formula	symmetry	system	method	remark	result
SnSi11	P-4m2, no. 115	keeping the GeSi11 lattice	HSE06	-	theoretical direct band gap 0.804 eV
CuAl3P2Se2	P-4m2, no. 115	-1% (001) biaxial strain	PBEsol	doubtful	mean high-frequency relative permittivity 8.288; orientationally averaged refractive index in the long-wavelength limit 2.879
Mg2ScPd3	P4/mmm	-	PET-OMAD-S (machine-learned potential)	-	VRH shear modulus G 28.44 GPa; Young's modulus E in the Hill approximation 77.89 GPa; c11 113.0 GPa; c12 94.29 GPa; c13 92.32 GPa; c33 111.9 GPa
Sr2PdAlGa2	P-6m2, no. 187	-	vdW-DF3-opt1	-	density of states within about 0.4 eV of the Fermi energy 0.601 states/eV per atom; excess enthalpy over a mechanical mixture of P-6m2 Sr2PdGa3 and P-6m2 Sr2PdAl3 -1.460 meV/atom
Mo3Rh	P6_3/mmc, no. 194	-	r2SCAN	-	density of states within about 0.2 eV of the Fermi energy 1.124 states/eV per atom
Ir4Cu3	R3	at 20 GPa	optB86b-vdW	-	density of states within about 0.2 eV of the Fermi energy 0.904 states/eV per atom
CaPd2AsP3	Imm2, no. 44	+2.4% biaxial strain parallel to (001), zero out-of-plane strain	r2SCAN	-	softest optical mode frequency at q = 0 (negative if unstable) 29.15 cm⁻¹
Rh3CoGa2	P-3m1, no. 164	-	optB88-vdW+SOC	-	magnetic moment per atom 0.43 μB per atom
InSnCrF6	P3, no. 143	-	rVV10	-	average volume per atom 16.0 Å3/atom
In4BNP4	R3m	-	PBEsol	-	softest optical mode frequency at q = 0 (negative if unstable) 37.08 cm⁻¹
W2Si3C5	R3m, no. 160	-	HSE06	-	theoretical E_gap 0.00 eV
YNi2Ge	R-3m, no. 166	-	PBEsol	-	B0 112 GPa
Sc4Al2CN	P-3m1, no. 164	-	PBEsol	-	bulk resistivity at room temperature 53.2 μΩ-cm
ordered Bi2Se0.5Te2.5	R-3m, no. 166	+1.6% axial strain in the [1-100] direction	r²SCAN+rVV10	without LO-TO splitting	top zone-centre optical mode 151 cm⁻¹
Ca2Hf3O8	C2/m, no. 12	-	SOGGA	doubtful: it includes the strain energy of another functional's geometry	heat of formation -3.42 eV atom⁻¹
B5N4As	I-4m2, no. 119	-	GFN1-xTB (tight binding)	-	softest optical mode frequency at q = 0 (negative if unstable) 194.5 cm⁻¹